DLPNO-CCSD(T)/CBS//B3LYP-D4 plus ωB97M-V/SMD solvation with no outer waters and a literature proton hydration energy run on aqueous-phase reaction GeCl(OH)3 + H2O → GeCl(OH)4⁻ + H⁺ (remark: the same calculation in ωB97M-V/SMD missed its lab check; the method's mean absolute error on like measurements is 4.4 log units) finished: pKa at 25 °C = 6.5
LC-ωPBE-D3(BJ)/SMD//B3LYP-D4 with no outer waters and a literature proton hydration energy run on loss of H⁺ and H2O from [Ga(C2HO4)(H2O)5]²⁺ to give [Ga(C2O4)(H2O)4]⁺ in aqueous solution, ligand, in any protonation state: oxalate (remark: the same calculation in ωB97M-V/SMD missed its lab check; the method's mean absolute error on like measurements is 4.1 log units) finished: pKa at 25 °C = -7.5
ωB97M-V/SMD//B3LYP-D4 with 12 explicit outer waters plus a DLPNO-CCSD(T) correction found without them run on loss of H⁺ and H2O from [Sn(OH)(H2O)3]⁺ to give [Sn(OH)2(H2O)] in water (remark: the same calculation in ωB97M-V/SMD missed its lab check; the method's mean absolute error on like measurements is 1.9 log units) finished: pKa at 25 °C = 5.1
ωB97M-V/C-PCM//B3LYP-D4 with no outer waters and a literature proton hydration energy run on the aqueous equilibrium [Sb(OH)5(H2O)] ⇌ [Sb(OH)6]⁻ + H⁺ (remark: the same calculation in ωB97M-V/SMD missed its lab check) finished: pKa at 25 °C = -0.6
ωB97M-V/SMD//B3LYP-D4 with 12 explicit outer waters run on dissociation of aqueous [Sb(H2PO4)(OH)2(H2O)2] into [Sb(HPO4)(OH)2(H2O)]⁻, H⁺ and H2O, ligand, in any protonation state: phosphate (remark: this method missed its lab check; the method's mean absolute error on like measurements is 1.6 log units) finished: pKa at 25 °C = 0.7, standard Gibbs energy of reaction at 25 °C = 4.1 kJ/mol
ωB97M-V/SMD//B3LYP-D4 with 12 explicit outer waters run on the aqueous equilibrium C6H8N3O2⁻ ⇌ C6H7N3O2²⁻ + H⁺, ligand, in any protonation state: L-histidinate (remark: the method's mean absolute error on like measurements is 1.1 log units) finished: pKa at 25 °C = 14.4, standard Gibbs energy of reaction at 25 °C = 82.1 kJ/mol
r2SCAN-D4/SMD//B3LYP-D4 with 12 explicit outer waters run on aqueous equilibrium [CeF4(H2O)4]⁻ ⇌ [CeF4(OH)(H2O)]²⁻ + 2 H2O + H⁺ (remark: the same calculation in ωB97M-V/SMD missed its lab check; the method's mean absolute error on like measurements is 2.6 log units; Ce's f orbital was held fixed, which can move it by several kJ/mol) finished: pKa at 25 °C = 10.2
PBE0-D3(BJ)/SMD//B3LYP-D4 with no outer waters and a literature proton hydration energy run on aqueous equilibrium [NbO(O2)2(H2O)2]⁻ ⇌ [NbO(O2)2(OH)]²⁻ + H2O + H⁺, ligand, in any protonation state: peroxide (remark: the same calculation in ωB97M-V/SMD missed its lab check; the method's mean absolute error on like measurements is 4.1 log units) finished: pKa at 25 °C = 5.5
PBE0-D3(BJ)/SMD//B3LYP-D4 with 12 explicit outer waters run on proton dissociation step [Co(C6H5N3)(H2O)5]^2+ <=> [Co(C6H4N3)(H2O)5]^+ + H^+ in water, ligand, in any protonation state: benzotriazole (remark: the same calculation in ωB97M-V/SMD missed its lab check; the method's mean absolute error on like measurements is 2.2 log units) finished: pKa at 25 °C = 3.5
r2SCAN-D4/SMD//B3LYP-D4 with 12 explicit outer waters run on the aqueous equilibrium C4H15N3²⁺ ⇌ C4H14N3⁺ + H⁺, ligand, in any protonation state: diethylenetriamine (remark: the method's mean absolute error on like measurements is 2.0 log units) finished: pKa at 25 °C = 6.7
ωB97M-V/SMD//B3LYP-D4 with 12 explicit outer waters plus a DLPNO-CCSD(T) correction found without them run on the aqueous equilibrium [Al(C3H2O4)(H2O)4]⁺ ⇌ [Al(C3H2O4)(OH)(H2O)3] + H⁺, ligand, in any protonation state: malonate (remark: the same calculation in ωB97M-V/SMD missed its lab check; the method's mean absolute error on like measurements is 1.9 log units) finished: pKa at 25 °C = 7.7
r2SCAN-D4/SMD//B3LYP-D4 with no outer waters and a literature proton hydration energy run on aqueous-phase conversion of [AlCl2(H2O)4]⁺ to [AlCl2(OH)(H2O)3] with release of H⁺ (remark: the same calculation in ωB97M-V/SMD missed its lab check; the method's mean absolute error on like measurements is 4.0 log units; a structure keeps a stray imaginary mode) finished: pKa at 25 °C = 2.6